Calculated properties

Task: estimate the MVS result for MnCo₂Ge [P4/mmm, tetragonal].
Answer: near-Fermi-level density of states (DOS, window half-width ≈ 0.4 eV) 0.706 states/eV per atom, spin polarisation near the Fermi level -23.00 % and max. atomic spin moment ms 3.319 Bohr magnetons
As measured, MnCo2Ge (L21, Fm-3m) has an ordered moment of 3.6 μB (for Mn).

Q: What does vdW-DF-cx give for a neutral Ag interstitial (Agᵢ) in Ag₁₄GaSn [Amm2, orthorhombic] (simulation box of 32 atoms)?
A: The near-Fermi-level density of states (DOS, window half-width ≈ 0.4 eV) is 0.252 states/eV per atom.

Q: What does PBEsol give for a Sr substitutional on Rb (Sr_Rb) in RbKAgP [Amm2, orthorhombic] (1 out of 8) (remark: doubtful)?
A: The substitution energy is -0.15 eV.

Q: What does HSE06 give for a Sb substitutional on As (Sb_As) in aluminum arsenide (AlAs) [P4₂/mnm, tetragonal] (1 out of 16) (remark: doubtful: it includes the strain energy of another functional's geometry)?
A: The substitution energy is 0.94 eV.

Q: What does r2SCAN give for the (1 1 0) surface plane of BaScAuTe₃ [Cmcm, orthorhombic] (8.3 Å slab) (remark: doubtful: it includes the strain energy of another functional's geometry)?
A: The surface energy is 0.38 J m-2.

Task: estimate the SevenNet-0 (machine-learned potential) result for the (1 1 0) surface plane of ZrAu₂Ga [Fm-3m, cubic] (11.6 Å slab).
Answer: surface energy 0.77 J m-2

Q: What does PBEsol give for VNi₂Ga [I4/mmm, tetragonal]?
A: The elastic-constant Debye temperature TD is 342.5 K.

Q: What does PBEsol give for Ca2H3Cl [P-3m1]?
A: The bulk modulus is 49 GPa.

Q: What does PBEsol give for the (1 0 0) surface plane of SrO₃ [Aea2, orthorhombic] (8.8 Å slab)?
A: The surface energy is 0.50 J m-2.

Q: What does r2SCAN give for a neutral O vacancy (site 4 of 4) in SnGe3O8 [P2/m] (48-atom cell)?
A: The average outward relaxation of the first-neighbor shell around the defect is -0.018 Å and the maximum atomic displacement in the host lattice is 0.056 Å.

Q: What does HISS give for TaCo [Cmcm, orthorhombic]?
A: The near-Fermi-level density of states (DOS, window half-width ≈ 0.4 eV) is 0.582 states/eV per atom.

Q: What does r2SCAN give for an Ag substitutional on Cu (Ag_Cu) in CuAl₇ [Fm-3m, cubic] (x_Ag = 25%)?
A: The length of lattice vector a is 7.911 Å, the average of the 12 shortest interatomic distances from the doping site is 2.851 Å and the relative change in mean atomic volume is 1.297 %.

Task: estimate the LDA result for a Pt substitutional on Co (Pt_Co) in VCo₃ [Pm-3m, cubic] (1 out of 24).
Answer: near-Fermi-level density of states (DOS, window half-width ≈ 0.4 eV) 1.027 states/eV per atom

Q: What does r²SCAN+SOC give for the (1 1 0) surface plane of Sc₃AgIn₂ [P4/mmm, tetragonal] (7.1 Å slab)?
A: The surface energy is 1.13 J m-2.

Task: estimate the BEEF-vdW result for a Nb substitutional on Sc (Nb_Sc) in ScCuGa₂ [P4/mmm, tetragonal] (1 out of 8) (remark: doubtful: it includes the strain energy of another functional's geometry).
Answer: substitution energy 0.51 eV

Q: What does PBEsol give for a Sc substitutional on Ba (Sc_Ba) (site 2 of 2) in hexagonal BaFeO₃ (1 out of 6) (remark: doubtful: the result may have an error that comes from the set-up or the analysis)?
A: The average of the 12 shortest interatomic distances from the doping site is 2.692 Å.

Q: What does r²SCAN+rVV10 give for CsNaCuP [P2₁/m, monoclinic]?
A: The calculated largest gap near EF is 0.730 eV and the calculated HOMO-LUMO gap is 0.730 eV.

Q: What does r2SCAN give for a Ti substitutional on Ga (Ti_Ga) in chalcopyrite copper gallium sulfide (x_Ti = 6.25%)?
A: The total spin moment per cell is 1 Bohr magnetons and the max. atomic spin moment ms is 0.803 Bohr magnetons.

Q: What does HISS give for the (1 1 0) surface plane of V₂Al₃ [P4/m, tetragonal] (8.5 Å slab) (remark: doubtful: it includes the strain energy of another functional's geometry)?
A: The surface energy is 2.45 J m-2.

Q: What does optB88-vdW give for the (1 1 0) surface plane of CaIn₂SnBi₂ [Pmc2₁, orthorhombic] (8.6 Å slab) (remark: doubtful: it includes the strain energy of another functional's geometry)?
A: The surface energy is 0.42 J m-2.

Q: What does PBEsol give for Cs4IrS3O [P1] (remark: not the ground state)?
A: The net spin moment is 0.32 μB per atom.

Q: What does r²SCAN+D3(BJ) give for the (1 0 0) surface plane of Mg₄CuZn [I422, tetragonal] (9.8 Å slab)?
A: The calculated band gap is 0.00 eV.

Task: estimate the r2SCAN result for a neutral Ru vacancy defect (Vac_Ru) (8-fold site) in Ru₂CoNi₂Al₃ [R3m, rhombohedral] (simulation box of 32 atoms).
Answer: average outward relaxation of the first-neighbor shell around the defect -0.113 Å and maximum atomic displacement in the host lattice 0.167 Å

Q: What does PET-OMat-S (machine-learned potential) give for a neutral Ba vacancy defect (Vac_Ba) in BaCrNiAs₂ [I-4m2, tetragonal] (25-atom host supercell, chemical potentials taken from the elemental phases)?
A: The formation energy E_f is 2.26 eV.